1. PdNiSi2 in P4mm, at 4.5 GPa: r2SCAN meta-GGA density of states within about 0.2 eV of the Fermi level 0.257 states/eV per atom, mean Fermi velocity 6.693 10⁵ m/s
2. Ni4SiGe3 in Pm, -2.4% biaxial strain in the (100) plane, other dimensions held: DFT (PBEsol) density of states within about 0.2 eV of the Fermi level 0.273 states/eV per atom, energy relative to the unstrained cell 17.39 meV/atom, mean in-plane stress, positive in tension -9.134 GPa
3. TiMoC₂ in R-3m: r2SCAN meta-GGA density of states within about 0.2 eV of the Fermi level 0.316 states/eV per atom, mean Fermi velocity 5.466 10⁵ m/s
4. ordered Ta₀.₅Nb₀.₅Ir in P4/mmm, -1.6% biaxial strain in the (001) plane: DFT (PBEsol) density of states within about 0.2 eV of the Fermi level 0.811 states/eV per atom, energy relative to the unstrained cell 11.30 meV/atom, mean in-plane stress, positive in tension -6.882 GPa
5. Re₃Mn₃In₂C₂ in P-4m2: DFT (PBEsol) (remark: not the ground state) density of states within about 0.2 eV of the Fermi level 0.782 states/eV per atom, spin polarisation near the Fermi level -12.98 %, largest spin moment on one atom 1.977 μB, energy relative to the P4mm order -30.21 meV/atom
6. PtCoGeSi in Pmn2₁: DFT (PBE) density of states within about 0.2 eV of the Fermi level 0.267 states/eV per atom
7. Ca₂LaCP in P4mm, -0.75% biaxial strain in the (001) plane: DFT (PBEsol) density of states within about 0.2 eV of the Fermi level 0.099 states/eV per atom, energy relative to the unstrained cell 0.726 meV/atom, mean in-plane stress, positive in tension -0.588 GPa
8. Sb₃Ga₂PAs₄ in R3m: TPSS (remark: doubtful: the cells may differ in a second way, such as a distortion that only some of them made, so their differences needn't come from the stated change) density of states within about 0.2 eV of the Fermi level 0.084 states/eV per atom